Computed values

ordered ScTe0.5S0.5 (space group R3m), under biaxial strain of -1% in the (10-10) plane
functional: PET-OMat-S (machine-learned potential)
mean atomic volume: 21.0 Å^3/atom

Ag2PdF3Br (space group Amm2)
functional: PBEsol
mean atomic volume: 17.2 Å^3/atom

Mn3Cr5Fe3Si5 (space group R3m), +3% biaxial (0001) strain at constant perpendicular cell length
functional: r2SCAN
remark: doubtful: the cells may be in different spin or electronic states, so their differences needn't come from the stated change
N(E) within ~0.4 eV of EF: 0.588 states/eV per atom

HfAlNbN3 (space group P-3m1), P-3m1-ordered, unlike-pair fraction 0%
functional: PET-OMAD-S (machine-learned potential)
heat of formation: -1.44 eV/atom